- NiGa5 (space group I4/mcm), r2SCAN structure: DFT-HSE06 ballistic conductance per area (across the (001) plane) 0.552 ×10¹⁵ S/m², ballistic conductance per area (across the (100) plane) 0.332 ×10¹⁵ S/m², ballistic conductance per area (across the (110) plane) 0.308 ×10¹⁵ S/m², ballistic conductance per area (across the (101) plane) 0.434 ×10¹⁵ S/m², ballistic conductance per area (across the (111) plane) 0.398 ×10¹⁵ S/m²